DFT results

Calculations on an inhibitor layer of octylphosphonic acid (bound by OctPO3H2 → PC8H18O3* + ½ H2) on bare Mo(110) (1.54 nm² cell) with r2SCAN+rVV10 (remark: this method missed its lab check on layers' densities and losses) yield a mean reaction energy of the molecules added between 3.9 and 4.6 per nm² of -3.50 eV, a mean reaction energy of the molecules added between 4.6 and 5.2 per nm² of -2.32 eV, a mean reaction energy of the molecules added between 5.2 and 5.9 per nm² of -2.14 eV and a mean reaction energy of the molecules added between 5.9 and 6.5 per nm² of 6.66 eV.
With r2SCAN+rVV10, we obtain for an inhibitor layer of benzenethiol (bound by PhSH → C6H5* + S* + ½ H2) on pristine Ru(0001) (1.57 nm² cell) (remark: this method missed its lab check on layers' densities and losses; the first product reacted further; this form may be reached only by further steps) a mean reaction energy of the molecules added between 0 and 0.6 per nm² of -5.23 eV, a mean reaction energy of the molecules added between 0.6 and 1.3 per nm² of -4.82 eV, a mean reaction energy of the molecules added between 1.3 and 1.9 per nm² of -4.56 eV and a mean reaction energy of the molecules added between 1.9 and 2.5 per nm² of -2.18 eV.
Calculations on an inhibitor layer of butanethiol (bound by BuSH → C4H9S* + H*) on bare C54-TiSi2(001) (1.57 nm² cell) with r2SCAN+rVV10 (remark: this method missed its lab check on layers' densities and losses; the slab has a lower form) yield a mean reaction energy of the molecules added between 3.8 and 4.5 per nm² of -1.46 eV, a mean reaction energy of the molecules added between 4.5 and 5.1 per nm² of -1.42 eV and a mean reaction energy of the molecules added between 5.1 and 5.7 per nm² of -0.54 eV.
Calculations on an inhibitor layer of acetic acid (bound by AcOH → C2H3O2* + ½ H2) on pristine Pt(111) (1.67 nm² cell) with RPBE//r2SCAN+rVV10 (remark: r2SCAN+rVV10 missed its lab check on layers' densities and losses) yield a mean reaction energy of the molecules added between 0 and 0.6 per nm² of 0.53 eV, a mean reaction energy of the molecules added between 0.6 and 1.2 per nm² of 0.60 eV, a mean reaction energy of the molecules added between 1.2 and 2.4 per nm² of 0.68 eV, a mean reaction energy of the molecules added between 2.4 and 3 per nm² of 0.79 eV, a mean reaction energy of the molecules added between 3 and 4.2 per nm² of 0.79 eV and a mean reaction energy of the molecules added between 4.2 and 4.8 per nm² of 0.97 eV.
With rev-vdW-DF2//r2SCAN+rVV10, we obtain for an inhibitor layer of 1-hexyne (bound by BuCCH → C6H9* + ½ H2) on pristine W(110) (1.48 nm² cell) (remark: r2SCAN+rVV10 missed its lab check on layers' densities and losses) a mean reaction energy of the molecules added between 4 and 4.7 per nm² of -3.20 eV.
Calculations on an ordered monolayer of the thiol C2H6S (R-SH → RS* + ½ H2, R = ethyl) on adsorbate-free TiN(100) with r2SCAN+rVV10 on rev-vdW-DF2 geometries (remark: not checked against measurements; a small difference, which magnifies errors) yield a reaction energy per additional molecule as coverage goes from 3.20 to 3.74 nm⁻² (negative if favourable) of -1.3 eV and a reaction energy per additional molecule as coverage goes from 3.74 to 4.48 nm⁻² (negative if favourable) of -1.4 eV.
Calculations on an inhibitor layer of butanethiol (bound by BuSH → C4H9S* + H*) on bare amorphous HfO2 (1.19 nm² cell) with HSE06-D3(BJ)//r2SCAN+rVV10 (remark: r2SCAN+rVV10 missed its lab check on layers' densities and losses; one more molecule would fit; one patch of a glass that a learned potential made) yield a mean reaction energy of the molecules added between 0 and 0.8 per nm² of -2.47 eV and a mean reaction energy of the molecules added between 0.8 and 1.7 per nm² of -2.00 eV.
Calculations on an inhibitor layer of butyl(dimethylamino)dimethylsilane (bound by SiMe2(nBu)(NMe2) → SiC8H20N* + ½ H2) on pristine Cu(111) (1.48 nm² cell) with optB88-vdW//r2SCAN+rVV10 (remark: r2SCAN+rVV10 missed its lab check on layers' densities and losses) yield a mean reaction energy of the molecules added between 0 and 0.7 per nm² of -0.32 eV, a mean reaction energy of the molecules added between 0.7 and 1.3 per nm² of -0.53 eV and a mean reaction energy of the molecules added between 1.3 and 2 per nm² of 0.25 eV.
Calculations on an ordered monolayer of the carboxylic acid C3H6O2 (R-COOH → RCOO* + H*, R = ethyl, H* on a surface anion) on WO3(001) (monoclinic, clean surface) with r2SCAN+rVV10 on rev-vdW-DF2 geometries (remark: not checked against measurements; a small difference, which magnifies errors; at one density or more, protons moved, so the layer isn't quite the equation's product) yield a reaction energy per additional molecule as coverage goes from 1.84 to 3.69 nm⁻² (negative if favourable) of -1.5 eV.
Calculations on an inhibitor layer of dichlorodimethylsilane (bound by SiMe2Cl2 + H* → SiC2H6Cl* + HCl) on a-SiO2 with a surface OH coverage of 4.1 per nm² (1.45 nm² cell) with optB88-vdW//r2SCAN+rVV10 (remark: r2SCAN+rVV10 missed its lab check on layers' densities and losses; one patch of a glass that a learned potential made; the slab has a lower form; this layer may not form) yield a mean reaction energy of the molecules added between 0 and 0.7 per nm² of -0.71 eV, a mean reaction energy of the molecules added between 0.7 and 1.4 per nm² of -0.52 eV, a mean reaction energy of the molecules added between 1.4 and 2.1 per nm² of -0.42 eV, a mean reaction energy of the molecules added between 2.1 and 2.8 per nm² of -0.29 eV and a mean reaction energy of the molecules added between 2.8 and 3.4 per nm² of 0.06 eV.
Calculations on an inhibitor layer of butanoic acid (bound by nPrCOOH + NH2* → C4H7O2* + NH3) on amorphous Si3N4 with 4.3 NH2 and 4.3 NH per nm² (1.16 nm² cell) with rev-vdW-DF2//r2SCAN+rVV10 (remark: r2SCAN+rVV10 missed its lab check on layers' densities and losses; one patch of a glass that a learned potential made; the slab has a lower form) yield a mean reaction energy of the molecules added between 0 and 0.9 per nm² of -0.82 eV, a mean reaction energy of the molecules added between 0.9 and 1.7 per nm² of -0.61 eV, a mean reaction energy of the molecules added between 1.7 and 2.6 per nm² of -0.60 eV, a mean reaction energy of the molecules added between 2.6 and 3.4 per nm² of -0.48 eV and a mean reaction energy of the molecules added between 3.4 and 4.3 per nm² of -0.49 eV.
With optB88-vdW on rev-vdW-DF2 geometries, we obtain for an ordered monolayer of the phosphonic acid C8H19O3P (R-PO(OH)2 → RPO3H* + H*, R = octyl, H* on a surface anion) on bare (101)-oriented anatase TiO2 substrate (remark: not checked against measurements; a small difference, which magnifies errors; at one density or more, protons moved, so the layer isn't quite the equation's product) a reaction energy per additional molecule as coverage goes from 3.45 to 5.17 nm⁻² (negative if favourable) of -2.4 eV.
With optB88-vdW on rev-vdW-DF2 geometries, we obtain for an ordered monolayer of the carboxylic acid C13H26O2 (R-COOH → RCOO* + ½ H2, R = dodecyl) on bare Co(0001) (remark: not checked against measurements; a small difference, which magnifies errors) a reaction energy per additional molecule as coverage goes from 3.81 to 4.76 nm⁻² (negative if favourable) of -2.7 eV and a reaction energy per additional molecule as coverage goes from 4.76 to 5.44 nm⁻² (negative if favourable) of -2.3 eV.
Calculations on an inhibitor layer of 2,2,6,6-tetramethyl-3,5-heptanedione (enol) (bound by Hthd + OH* → C11H19O2* + H2O) on amorphous Al2O3 with 7.2 OH per nm² (1.11 nm² cell) with rev-vdW-DF2//r2SCAN+rVV10 (remark: r2SCAN+rVV10 missed its lab check on layers' densities and losses; one patch of a glass that a learned potential made; the slab has a lower form) yield a mean reaction energy of the molecules added between 0 and 0.9 per nm² of -0.76 eV, a mean reaction energy of the molecules added between 0.9 and 1.8 per nm² of -0.73 eV and a mean reaction energy of the molecules added between 1.8 and 2.7 per nm² of 3.52 eV.
Calculations on an inhibitor layer of 3-hexyne (bound by hexyne + H* → C6H11*) on amorphous Ta2O5 with 4.7 OH per nm² (1.27 nm² cell) with HSE06-D3(BJ)//r2SCAN+rVV10 (remark: r2SCAN+rVV10 missed its lab check on layers' densities and losses; one patch of a glass that a learned potential made; the slab has a lower form; this layer may not form) yield a mean reaction energy of the molecules added between 0 and 0.8 per nm² of -2.18 eV, a mean reaction energy of the molecules added between 0.8 and 1.6 per nm² of -2.02 eV, a mean reaction energy of the molecules added between 1.6 and 2.4 per nm² of -1.83 eV, a mean reaction energy of the molecules added between 2.4 and 3.1 per nm² of -1.93 eV and a mean reaction energy of the molecules added between 3.1 and 3.9 per nm² of -1.28 eV.
With rev-vdW-DF2//r2SCAN+rVV10, we obtain for an inhibitor layer of aniline (bound by aniline → C6H6N* + H*) on RuO2(110) (clean surface) (1.18 nm² cell) (remark: r2SCAN+rVV10 missed its lab check on layers' densities and losses; another form of the layer is likelier; its electronic state is in doubt) a mean reaction energy of the molecules added between 0 and 0.9 per nm² of -2.23 eV, a mean reaction energy of the molecules added between 0.9 and 1.7 per nm² of -2.30 eV and a mean reaction energy of the molecules added between 1.7 and 2.6 per nm² of -1.58 eV.
Calculations on an inhibitor layer of butanethiol (bound by BuSH + OH* → C4H9S* + H2O) on ZnO(0001) (wurtzite, hydroxylated, bridging OH 5.6/nm²) (1.44 nm² cell) with optB88-vdW//r2SCAN+rVV10 (remark: r2SCAN+rVV10 missed its lab check on layers' densities and losses) yield a mean reaction energy of the molecules added between 0 and 0.7 per nm² of -0.76 eV, a mean reaction energy of the molecules added between 0.7 and 1.4 per nm² of -0.84 eV, a mean reaction energy of the molecules added between 1.4 and 2.1 per nm² of -1.00 eV, a mean reaction energy of the molecules added between 2.1 and 2.8 per nm² of -0.98 eV, a mean reaction energy of the molecules added between 2.8 and 3.5 per nm² of -0.69 eV and a mean reaction energy of the molecules added between 3.5 and 4.2 per nm² of -1.18 eV.
Calculations on an ordered monolayer of the carboxylic acid C12H22O2 (R-COOH → RCOO* + H*, R = undec-10-enyl, H* on a surface anion) on bare Cu2O(111) with BEEF-vdW on rev-vdW-DF2 geometries (remark: not checked against measurements; a non-stoichiometric surface may be more stable; a small difference, which magnifies errors; at one density or more, not every molecule is bonded to the surface; at one density or more, protons moved, so the layer isn't quite the equation's product; at one density or more, includes a rearrangement of the surface) yield a reaction energy per additional molecule as coverage goes from 3.23 to 4.84 nm⁻² (negative if favourable) of -0.8 eV.
With BEEF-vdW on rev-vdW-DF2 geometries, we obtain for an ordered monolayer of the phosphonic acid C4H11O3P (R-PO(OH)2 → RPO3H* + ½ H2, R = butyl) on bare Ta(110) (remark: not checked against measurements; a small difference, which magnifies errors; at one density or more, a proton has passed between the heads, so the equation gives their average form) a reaction energy per additional molecule as coverage goes from 4.35 to 5.21 nm⁻² (negative if favourable) of -0.6 eV.
Calculations on an ordered monolayer of the amine C4H11N (R-NH2 → RNH2*, R = butyl) on ZrO2(-111) (monoclinic, clean surface) with BEEF-vdW on rev-vdW-DF2 geometries (remark: not checked against measurements; a small difference, which magnifies errors) yield a reaction energy per additional molecule as coverage goes from 2.25 to 4.51 nm⁻² (negative if favourable) of -0.7 eV.
Calculations on an ordered monolayer of the alkene C20H40 (Si-H* + R-CH=CH2 → Si-CH2CH2R*, R = octadecyl) on Si(111), with one H on each top Si atom with rev-vdW-DF2 (remark: not checked against measurements; a small difference, which magnifies errors) yield a reaction energy per additional molecule as coverage goes from 3.13 to 3.91 nm⁻² (negative if favourable) of -3.2 eV and a reaction energy per additional molecule as coverage goes from 3.91 to 5.21 nm⁻² (negative if favourable) of 0.7 eV.
With rev-vdW-DF2//r2SCAN+rVV10, we obtain for an inhibitor layer of butanethiol (bound by BuSH + OH* → C4H9S* + H2O) on amorphous MoO3 with 4.1 OH per nm² (a model of molybdenum's native oxide) (1.46 nm² cell) (remark: r2SCAN+rVV10 missed its lab check on layers' densities and losses; one patch of a glass that a learned potential made; this layer may not form) a mean reaction energy of the molecules added between 0 and 0.7 per nm² of -0.07 eV, a mean reaction energy of the molecules added between 0.7 and 1.4 per nm² of -0.27 eV, a mean reaction energy of the molecules added between 1.4 and 2 per nm² of -0.11 eV, a mean reaction energy of the molecules added between 2 and 2.7 per nm² of -0.01 eV and a mean reaction energy of the molecules added between 2.7 and 3.4 per nm² of -0.55 eV.